Calculated properties

compound & symmetry & case & functional & remark & work function [eV] & observed \\
\hline
Ti₂Ta₂Ru₃Cu & #160 & (11-20) surface plane, 10.9 Å thick film & HSE06 & - & 4.59 & - \\
BaPdCuGa₂ & #129 & (110) surface plane, 10.9 Å thick film & v2-sregTM & - & 3.26 & - \\
ordered Sn₁.₅Ge₂.₅C & #44 & (100) surface plane, 7.7 Å thick film & rev-vdW-DF2 & - & 4.20 & - \\
Ca2PtAu & Amm2 & (010) surface, 5.8 Å film & r²SCAN & - & 3.05 & - \\
Mg₄PtCu & #97 & (100) surface plane, 6.4 Å thick film & optB88-vdW & - & 3.44 & - \\
Nb5S4 & I4/m & (101) surface, 12.5 Å film & r²SCAN & - & 3.67 & - \\
CaPtSn & P-62m & (10-10) surface, 19.1 Å film & PBEsol & - & 3.12 & - \\
Sr₄RhPt & #15 & (001) surface plane, 5.6 Å thick film & r²SCAN & - & 2.38 & - \\
La₂PdAgGe₂ & #187 & (11-20) surface plane, 6.6 Å thick film & r2SCAN+D3(BJ)+SOC & - & 3.77 & - \\
NaCl-type uranium antimonide & - & (001) surface plane, 18.3 Å thick film & PBEsol+SOC & - & 4.10 & - \\
tin (Sn) & #205 & (110) surface plane, 8.5 Å thick film & HSE06 & doubtful: the cells may differ in a second way, such as a distortion that only some of them made, so their differences needn't come from the stated change & 4.15 & Sn (γ): work function 4.28 eV (photoelectric threshold) \\
Ti₅NbAl₆ & #71 & (001) surface plane, 17.8 Å thick film & rev-vdW-DF2 & - & 4.23 & - \\